glassy InGaZnO4, Zn atom (bonded to 4 O; 2.43 Å from the defect) at interstitial H (charge +1; as a hydroxyl; nearest metals Zn at 2.4 Å, In at 2.7 Å, In at 2.9 Å, Zn at 2.9 Å and In at 2.9 Å) / HSE06 on r2SCAN geometries (remark: such values missed their lab check; a learned potential made the glass; includes a lasting rearrangement of the glass) / ⁶⁷Zn quadrupolar coupling constant C_Q 10.4 MHz